First-principles data

* LiBi (space group P4/mmm): LDA D(E) averaged from about 0.2 eV below to about 0.2 eV above E_F 0.328 states/eV per atom, Fermi velocity averaged over the Fermi surface 13.09 10⁵ m/s